First-principles data

[GGA-PBEsol] α-cristobalite SiO₂(101) with a single-silanol density of 4.9 nm⁻², band of the O-H stretch of weakly hydrogen-bonded OH bonded to Si (2 modes per cell) at the reacting site after the step O-SiMe3* + HfCl4 → O-HfCl3* + SiMe3Cl (earlier: SiMe3(NMe2) binds at O-H and loses NMe2 as HNMe2), 1.6 nm² cell (remark: not checked against measurements; the product may have lower forms; rough, from few k-points): infrared intensity (per cell, summed over both in-plane directions) = 640 km/mol
[r2SCAN+rVV10] otherwise H-terminated Si(110), band of the scissor of SiH2 bonded to two Si (one mode per cell) at the reacting site before the step Si2H5* → SiH* + SiH4(g) (at two bonded surface atoms (Si-Si2H5 and Si-H)), 1.3 nm² cell (remark: not checked against measurements): infrared intensity (per cell, field normal to the surface) = 6.0 km/mol
[GGA-PBEsol] β-Si3N4(0001) with 6.0 NH2 and 6.0 NH per nm², band of the antisymmetric N-C stretch of CH3 bonded to N (2 modes per cell) at the reacting site after the step N-H* + SiMe2(NMe2)2 → N-SiMe(NMe2)2* + CH4, 1.5 nm² cell (remark: not checked against measurements; the product may have lower forms; rough, from few k-points): infrared intensity (per cell, summed over both in-plane directions) = 130 km/mol
[rev-vdW-DF2] Ru(0001), with a quarter layer of O in hcp hollows (2×2), band of the antisymmetric deformation of CH3 bonded to N (the lower in wavenumber of 2 such; one mode per cell) at the reacting site after the step Hf(NMe2)4 → Hf(NMe2)3* + NMe2*, 1.0 nm² cell (remark: not checked against measurements; the product may have lower forms): infrared intensity (per cell, field normal to the surface) = 0.4 km/mol
[rev-vdW-DF2] hydroxyl-covered (0001) face of alpha-Al₂O₃ with 15.3 bridged OH groups/nm², band of the O-H stretch of hydrogen-bonded OH bonded to two Al (the lower in wavenumber of 2 such; 3 modes per cell) at the reacting site before the step O-SiMe3* + ZnEt2 → O-ZnEt* + SiMe3Et (earlier: SiMe3(NMe2) binds at O-H and loses NMe2 as HNMe2), 1.4 nm² cell (remark: not checked against measurements): infrared intensity (per cell, field normal to the surface) = 4.8 km/mol
[r2SCAN+rVV10] clean Mo(110), band of the symmetric C-H stretch of CH3 bonded to N (one mode per cell) at the reacting site after the step SiMe3(NMe2) → SiMe3* + NMe2*, 1.1 nm² cell (remark: not checked against measurements; the product may have lower forms): infrared intensity (per cell, field normal to the surface) = 0.9 km/mol
[r2SCAN+rVV10] a-InGaZnO₄ (6.9 OH/nm²), band of the Ga-O stretch of OH bonded to Ga (the higher in wavenumber of 2 such; one mode per cell) at the reacting site before the step O-H* + O-AlCl2* → (O)2AlCl* + HCl (earlier: AlCl3 monomer binds at O-H and loses Cl as HCl), 1.2 nm² cell (remark: not checked against measurements; one small patch, and a learned potential made the glass; other bonds also changed, which the equation doesn't show): infrared intensity (per cell, field normal to the surface) = 11 km/mol